reaction GeH<sub>2</sub>(NH<sub>2</sub>)<sub>2</sub>(g) → GeH(NH<sub>2</sub>)<sub>2</sub>(g) + H(g) | B2GP-PLYP-D3(BJ)//ωB97X-D3(BJ) (remark: not checked against measurements) | bond dissociation energy (BDE) at 0 K: 3.38 eV
the gas-phase dissociation WCl2Br2 → WCl2Br + Br | PBE0-D3(BJ)//ωB97X-D3(BJ) (remark: not checked against measurements) | bond dissociation energy (BDE) at 0 K: 3.27 eV
gas-phase dissociation AlH(SiMe3) → AlH + SiMe3 | ωB97M-V//ωB97X-D3(BJ) (remark: not checked against measurements) | bond dissociation energy (BDE) at 0 K: 1.38 eV
gas-phase dissociation GaMe(NMe3) → GaMe + NMe3 | B2GP-PLYP-D3(BJ)//ωB97X-D3(BJ) (remark: not checked against measurements) | bond dissociation energy (BDE) at 0 K: 0.52 eV
gas-phase dissociation MoCl5(NHMe2) → MoCl4(NHMe2) + Cl | PBE0-D3(BJ)//ωB97X-D3(BJ) (remark: not checked against measurements) | bond dissociation energy (BDE) at 0 K: 1.79 eV
reaction ReOCl<sub>2</sub>(g) → ReOCl(g) + Cl(g) | PBE0-D3(BJ)//ωB97X-D3(BJ) (remark: not checked against measurements) | bond dissociation energy (BDE) at 0 K: 4.33 eV
reaction FeCl(CO)<sub>4</sub>(g) → Fe(CO)<sub>4</sub>(g) + Cl(g) | PBE0-D3(BJ)//ωB97X-D3(BJ) (remark: not checked against measurements; a ground state's spin is unsure) | bond dissociation energy (BDE) at 0 K: 3.07 eV
the gas-phase dissociation BH(OtBu) → B(OtBu) + H | r²SCAN-D4//ωB97X-D3(BJ) (remark: not checked against measurements) | bond dissociation energy (BDE) at 0 K: 2.58 eV
reaction SiFI<sub>2</sub>(g) → SiFI(g) + I(g) | ωB97M-V//ωB97X-D3(BJ) (remark: not checked against measurements) | bond dissociation energy (BDE) at 0 K: 1.20 eV
the gas-phase dissociation RuMeCl → RuCl + CH3 | r²SCAN-D4//ωB97X-D3(BJ) (remark: not checked against measurements; a ground state's spin is unsure) | bond dissociation energy (BDE) at 0 K: 2.29 eV
gas-phase dissociation IrCp(CO)(PH3) → IrCp(PH3) + CO | ωB97M-V//ωB97X-D3(BJ) (remark: not checked against measurements; far from the other functionals) | bond dissociation energy (BDE) at 0 K: 2.88 eV
loss of one Rh atom from Rh(N<sub>2</sub>) to give N<sub>2</sub> in the gas phase | PBE0-D3(BJ)//ωB97X-D3(BJ) (remark: not checked against measurements; a ground state's spin is unsure; an atom's spin-orbit lowering may be too small) | bond dissociation energy (BDE) at 0 K: 0.88 eV
the gas-phase dissociation MoCpCl → MoCp + Cl | CCSD(T)//ωB97X-D3(BJ) (remark: not checked against measurements) | bond dissociation energy (BDE) at 0 K: 5.40 eV
the gas-phase dissociation InCl(OH2) → In(OH2) + Cl | B2GP-PLYP-D3(BJ)//ωB97X-D3(BJ) (remark: not checked against measurements) | bond dissociation energy (BDE) at 0 K: 4.62 eV
bond scission in a free Si(NH<sub>2</sub>)<sub>2</sub> molecule to form Si(NH<sub>2</sub>) and NH<sub>2</sub> | r²SCAN-D4//ωB97X-D3(BJ) (remark: not checked against measurements) | bond dissociation energy (BDE) at 0 K: 4.05 eV
the gas-phase dissociation WF3Cl2 → WF3Cl + Cl | PBE0-D3(BJ)//ωB97X-D3(BJ) (remark: not checked against measurements; a ground state's spin is unsure) | bond dissociation energy (BDE) at 0 K: 3.54 eV
reaction PbOF<sub>2</sub>(g) → PbOF(g) + F(g) | CCSD(T)//ωB97X-D3(BJ) (remark: not checked against measurements) | bond dissociation energy (BDE) at 0 K: 2.38 eV
gas-phase dissociation AsH(OMe) → AsH + OCH3 | PBE0-D3(BJ)//ωB97X-D3(BJ) (remark: not checked against measurements) | bond dissociation energy (BDE) at 0 K: 2.67 eV
the gas-phase dissociation HfF3(NH3) → HfF3 + NH3 | PBE0-D3(BJ)//ωB97X-D3(BJ) (remark: not checked against measurements) | bond dissociation energy (BDE) at 0 K: 0.89 eV
gas-phase dissociation AlMe(OtBu) → AlMe + OtBu | CCSD(T)//ωB97X-D3(BJ) (remark: not checked against measurements) | bond dissociation energy (BDE) at 0 K: 3.47 eV
gas-phase dissociation Ni(EtCp) → Ni + EtCp | B2GP-PLYP-D3(BJ)//ωB97X-D3(BJ) (remark: not checked against measurements) | bond dissociation energy (BDE) at 0 K: 2.78 eV
the gas-phase dissociation Ga(OiPr) → Ga + OiPr | B2GP-PLYP-D3(BJ)//ωB97X-D3(BJ) (remark: not checked against measurements) | bond dissociation energy (BDE) at 0 K: 4.25 eV
reaction WSF<sub>3</sub>(g) → WSF<sub>2</sub>(g) + F(g) | r²SCAN-D4//ωB97X-D3(BJ) (remark: not checked against measurements) | bond dissociation energy (BDE) at 0 K: 5.14 eV
gas-phase dissociation Si(NEt2)(OMe)2 → Si(NEt2)(OMe) + OCH3 | PBE0-D3(BJ)//ωB97X-D3(BJ) (remark: not checked against measurements) | bond dissociation energy (BDE) at 0 K: 2.70 eV